Q: What does GGA-PBEsol give for Mg₄ZnSeTe₄ (I-4m2, #119) (constrained to the Cd₄ZnSeTe₄ lattice)?
A: The bulk modulus K is 36 GPa.

Task: estimate the r²SCAN result for Sr2CuO2I (R-3m).
Answer: bulk modulus K 50 GPa

Q: What does PET-OMat-S+D3(BJ) (machine-learned potential) give for Ca₄P₂HBr (R-3m, #166)?
A: The bulk modulus K is 34 GPa.

Q: What does GGA-PBEsol give for Ir7Sn (Fm-3m)?
A: The bulk modulus K is 340 GPa.

Q: What does GGA-PBEsol give for Sc₃Sn (Pm-3m, #221)?
A: The bulk modulus K is 70 GPa.

Task: estimate the PET-OMat-S+D3(BJ) (machine-learned potential) result for CaMnF6 (P312).
Answer: bulk modulus K 44 GPa

Q: What does PET-MAD-S 1.6 (machine-learned potential) give for In3Bi6SbAs2 (C2/m)?
A: The bulk modulus K is 48 GPa.

Task: estimate the PET-OMat-S (machine-learned potential) result for V₂RhPt (P4/mmm, #123).
Answer: bulk modulus K 225 GPa